crystal & space group & case & theory & remark & result \\
\hline
PbSTe & No. 186 & - & rev-vdW-DF2 & doubtful & near-Fermi-level density of states (DOS, window half-width ≈ 0.2 eV) 0.908 states/eV per atom \\
PdNiB2 & No. 31 & - & r²SCAN & - & near-Fermi-level density of states (DOS, window half-width ≈ 0.2 eV) 0.367 states/eV per atom \\
CdSnO2 & No. 122 & - & r²SCAN & - & near-Fermi-level density of states (DOS, window half-width ≈ 0.2 eV) 0.123 states/eV per atom \\
La2NiSi3 & No. 25 & at the lattice parameters of Sr2NiSi3 & r²SCAN+rVV10 & - & near-Fermi-level density of states (DOS, window half-width ≈ 0.2 eV) 0.574 states/eV per atom \\
W2MoRu & Fm-3m & on the lattice of Nb2MoRu & r²SCAN+rVV10+SOC & - & near-Fermi-level density of states (DOS, window half-width ≈ 0.2 eV) 1.063 states/eV per atom; mean magnitude of the group velocity on the Fermi surface 3.513 10⁵ m/s \\
Ba2RuRhGe2 & No. 115 & - & HSE06 & doubtful: it relaxed to a cell whose proportions differ from the given one's by over 8% & near-Fermi-level density of states (DOS, window half-width ≈ 0.2 eV) 0.700 states/eV per atom \\
hafnium monosilicide & No. 63 & - & HSE06 & - & near-Fermi-level density of states (DOS, window half-width ≈ 0.2 eV) 0.207 states/eV per atom; mean magnitude of the group velocity on the Fermi surface 5.764 10⁵ m/s \\
Y2ZnAl6 & C2/m & - & r²SCAN+SOC & - & near-Fermi-level density of states (DOS, window half-width ≈ 0.2 eV) 0.269 states/eV per atom \\